Simulation summary

According to PBEsol, the (110) face of ZnPdNbTi in P4mm (4.0 Å film) (remark: doubtful) has a density of electronic states g(E) within roughly 0.2 eV on either side of the Fermi level of 0.962 states/eV per atom.
According to v2-sregTM, Sn6PdPt2 in P-3m1 has a density of electronic states g(E) within roughly 0.2 eV on either side of the Fermi level of 0.341 states/eV per atom.
At the r2SCAN level, an ultrathin sheet of ordered LaSe0.5S0.5Te2 in Amm2 (1 layer) shows a density of electronic states g(E) within roughly 0.2 eV on either side of the Fermi level of 0.161 states/eV per atom.
According to PBEsol, Ta3Pd in Cmmm has a density of electronic states g(E) within roughly 0.2 eV on either side of the Fermi level of 0.929 states/eV per atom and an average Fermi velocity of 4.151 10⁵ m/s.
At the v2-sregTM level, a (101) slab of ZnCaBa4 (about 8 Å thick (on the ordered crystal's own axes)) shows a density of electronic states g(E) within roughly 0.2 eV on either side of the Fermi level of 1.863 states/eV per atom.
According to r2SCAN+SOC, the (11-20) face of ordered Sr0.5Ca0.5AuZn in P-3m1 (4.5 Å film) has a density of electronic states g(E) within roughly 0.2 eV on either side of the Fermi level of 0.573 states/eV per atom.
According to WC, the (11-20) face of scandium monoantimonide in P63/mmc (8.2 Å film) (remark: doubtful) has a density of electronic states g(E) within roughly 0.2 eV on either side of the Fermi level of 0.164 states/eV per atom.
At the TM level, RuHf2Si2 in P4/mbm shows a density of electronic states g(E) within roughly 0.2 eV on either side of the Fermi level of 0.342 states/eV per atom.
According to BLYP, a (001) slab of PtScMg (about 8 Å thick (on the ordered crystal's own axes), with Ti for the outermost Sc) has a density of electronic states g(E) within roughly 0.2 eV on either side of the Fermi level of 0.947 states/eV per atom.
According to MS1, the (010) surface of IrTe5 in C2/m (10.2 Å film) has a density of electronic states g(E) within roughly 0.2 eV on either side of the Fermi level of 0.546 states/eV per atom.
At the HSEsol level, MoPt3 in Pmmm shows a density of electronic states g(E) within roughly 0.2 eV on either side of the Fermi level of 0.530 states/eV per atom and an average Fermi velocity of 7.051 10⁵ m/s.
At the PBEsol+SOC level, Pd3Co in P4/mmm shows a density of electronic states g(E) within roughly 0.2 eV on either side of the Fermi level of 1.096 states/eV per atom, a maximum local spin moment of 2.031 Bohr magnetons and a maximum absolute local orbital moment of 0.094 Bohr magnetons. Measurements on Pd3Co (phase not stated) find an ordered moment of 1.92 μB (for Co, neutron diffraction).
At the PBEsol level, GaPdSrBa in R3m shows a density of electronic states g(E) within roughly 0.2 eV on either side of the Fermi level of 0.987 states/eV per atom, an average Fermi velocity of 3.180 10⁵ m/s, a C11 of 47.41 GPa, a C12 of 33.27 GPa, a C13 of 15.06 GPa and a C33 of 26.82 GPa.
At the HSE06 level, the (110) face of PdCoLaSb2 in P4/nmm (4.5 Å film) shows a density of electronic states g(E) within roughly 0.2 eV on either side of the Fermi level of 0.457 states/eV per atom.
According to rMS-RPBEl, CaPd2PAs in I4mm has a density of electronic states g(E) within roughly 0.2 eV on either side of the Fermi level of 0.376 states/eV per atom.
According to PBEsol, a (101) slab of trimanganese dinitride (about 11 Å thick, with Cd for the outermost Mn) (remark: doubtful) has a density of electronic states g(E) within roughly 0.2 eV on either side of the Fermi level of 0.644 states/eV per atom.
According to r2SCAN, the (101) face of GaZr4Si in P4/mcc (6.2 Å film) has a density of electronic states g(E) within roughly 0.2 eV on either side of the Fermi level of 0.911 states/eV per atom.
According to r2SCAN+SOC, the (010) face of Mo6Nb2Ti in P-1 (13.3 Å film) has a density of electronic states g(E) within roughly 0.2 eV on either side of the Fermi level of 0.779 states/eV per atom.
At the r2SCAN level, Al3ZnNi4 in P4/mmm shows a density of electronic states g(E) within roughly 0.2 eV on either side of the Fermi level of 0.432 states/eV per atom.
At the SOGGA level, the (100) face of SnCo2Zr2 in P4/mbm (10.6 Å film) shows a density of electronic states g(E) within roughly 0.2 eV on either side of the Fermi level of 0.742 states/eV per atom.
According to PBEsol, Ru4Co in R-3m has a density of electronic states g(E) within roughly 0.2 eV on either side of the Fermi level of 1.232 states/eV per atom, a spin polarization ratio near the Fermi energy of -3.32 %, a Voigt–Reuss–Hill shear modulus of 182.3 GPa, an E_VRH of 456.0 GPa, a C11 of 594.5 GPa and a C12 of 188.7 GPa.
At the HSE06 level, the (001) surface of Ca5Pt2 in C2/c (7.5 Å film) shows a density of electronic states g(E) within roughly 0.2 eV on either side of the Fermi level of 0.421 states/eV per atom.
According to PBEsol, a (101) film of Ir3Si (about 11 Å thick, with Ru for the outermost Ir) has a density of electronic states g(E) within roughly 0.2 eV on either side of the Fermi level of 0.809 states/eV per atom.
According to PBEsol, a (11-20) slab of molybdenum hemicarbide (about 10 Å thick, with W for the outermost Mo) has a density of electronic states g(E) within roughly 0.2 eV on either side of the Fermi level of 0.771 states/eV per atom.
At the AM05 level, the (001) face of Ni6Pt2Fe in C2/m (21.6 Å film) shows a density of electronic states g(E) within roughly 0.2 eV on either side of the Fermi level of 1.273 states/eV per atom, a spin polarization ratio near the Fermi energy of -60.01 % and a maximum local spin moment of 2.895 Bohr magnetons.
According to HSE06, Sc3GeS2 in P-3m1 has a density of electronic states g(E) within roughly 0.2 eV on either side of the Fermi level of 0.276 states/eV per atom.
At the LDA level, the (11-20) face of Ti4CP2N in P-3m1 (6.3 Å film) shows a density of electronic states g(E) within roughly 0.2 eV on either side of the Fermi level of 0.543 states/eV per atom.
According to r2SCAN, the (11-20) face of Al2Sr in P6/mmm (6.9 Å film) has a density of electronic states g(E) within roughly 0.2 eV on either side of the Fermi level of 0.797 states/eV per atom.
According to PBEsol, the (10-10) face of FeVSb in P63/mmc (11.3 Å film) (remark: doubtful) has a density of electronic states g(E) within roughly 0.2 eV on either side of the Fermi level of 1.122 states/eV per atom, a spin polarization ratio near the Fermi energy of -15.87 % and a maximum local spin moment of 2.398 Bohr magnetons.
According to HSE12s, Al2PdPtLa in P4/nmm has a density of electronic states g(E) within roughly 0.2 eV on either side of the Fermi level of 0.592 states/eV per atom.
At the r2SCAN+SOC level, the (11-20) face of BiCuAuIn in P3m1 (6.5 Å film) shows a density of electronic states g(E) within roughly 0.2 eV on either side of the Fermi level of 0.473 states/eV per atom.
At the PBEsol level, the (001) face of Mo4V in C2/m (10.7 Å film) shows a density of electronic states g(E) within roughly 0.2 eV on either side of the Fermi level of 0.755 states/eV per atom.